First-principles data

When WMoP2I2 [Pmc21] is calculated with rev-vdW-DF2, the E_form is -0.1 eV per atom.

When Pd2ThSi2 [I4/mmm] (+0.8% (001) biaxial strain) is calculated with DFT (r2SCAN), the unit-cell parameter a is 4.253 angstrom, the c is 9.936 angstrom, the mass density is 9.261 g/cm3, the mean nearest-neighbour (NN) spacing is 2.591 angstrom, the min. Si–1NN distance is 2.369 angstrom and the longest Si–neighbour distance in the first coordination sphere is 2.492 angstrom.

We ran DFT (PBE) on HfCoO3 [R-3] and found that its bulk modulus B is 158 GPa.

We ran PET-OMat-S (machine-learned potential) on Hg6SSe2Te3 [P3m1] (remark: without LO-TO splitting) and found that its highest Γ-point phonon frequency is 229 cm^-1.